DFT results

Q: What does HSE give for Sr8Al12SbO24I [P-43m, No. 215]?
A: The calculated band gap with spin-orbit coupling is 2.21 eV.